DFT results

According to DFT (PBEsol), the hafnium tantalum aluminum carbide HfTaAlC (space group P6̄m2, hexagonal) has a phonon-limited temperature coefficient of resistivity α (300 K) of 0.39 % per K. According to DFT (PBEsol), the Lu-Ag compound LuAg₂ (space group I4/mmm, tetragonal) has a phonon-limited temperature coefficient of resistivity α (300 K) of 0.35 % per K. According to DFT (PBEsol), the hafnium tantalum hydride HfTaH₄ (space group P4/mmm, tetragonal) has a phonon-limited temperature coefficient of resistivity α (300 K) of 0.36 % per K. According to DFT (PBEsol), the Mg-Pt-Bi compound MgPtBi (space group F4̄3m, cubic) has a phonon-limited temperature coefficient of resistivity α (300 K) of 0.35 % per K. At the DFT (PBEsol) level, the lanthanum copper germanide LaCuGe₂ (space group Cmcm, orthorhombic) shows a phonon-limited temperature coefficient of resistivity α (300 K) of 0.35 % per K. At the DFT (PBEsol) level, the ytterbium yttrium indium hydride YbYInH₂ (space group I4mm, tetragonal) shows a phonon-limited temperature coefficient of resistivity α (300 K) of 0.36 % per K. According to DFT (PBEsol), the titanium rhodium boride Ti₂Rh₆B (space group Fm3̄m, cubic) has a phonon-limited temperature coefficient of resistivity α (300 K) of 0.37 % per K. According to DFT (PBEsol), YAl2Si2 (space group P-3m1) has a phonon-limited temperature coefficient of resistivity α (300 K) of 0.39 % per K. According to DFT (PBEsol), the indium telluride In₃Te₄ (space group R3̄m, rhombohedral) has a phonon-limited temperature coefficient of resistivity α (300 K) of 0.34 % per K. At the DFT (PBEsol) level, the Li-Tl compound Li₅Tl₂ (space group R3̄m, rhombohedral) shows a phonon-limited temperature coefficient of resistivity α (300 K) of 0.36 % per K. At the DFT (PBEsol) level, S-MgCuAl₂ shows a phonon-limited temperature coefficient of resistivity α (300 K) of 0.39 % per K. At the DFT (PBEsol) level, the Ba-Pt compound Ba₂Pt (space group R3̄m, rhombohedral) shows a phonon-limited temperature coefficient of resistivity α (300 K) of 0.34 % per K. At the DFT (PBEsol) level, the Th-Pd-Zn compound Th₄PdZn (space group I422, tetragonal) shows a phonon-limited temperature coefficient of resistivity α (300 K) of 0.34 % per K. At the DFT (PBEsol) level, PtHg2 (space group P4/mmm) shows a phonon-limited temperature coefficient of resistivity α (300 K) of 0.34 % per K.